{"compound": "rhombohedral BaTiO₃", "system": "Ir_Ba", "method": "HSE06", "nearest-neighbour Ir–O distance, charge state +2 [angstrom]": 1.92, "distance of the Ir atom from the lattice site, charge +2 [angstrom]": 1.14, "nearest-neighbour Ir–O distance, charge state +1 [angstrom]": 1.93, "distance of the Ir atom from the lattice site, charge +1 [angstrom]": 1.00, "nearest-neighbour Ir–O distance, charge state 0 [angstrom]": 1.95, "distance of the Ir atom from the lattice site, charge 0 [angstrom]": 1.54}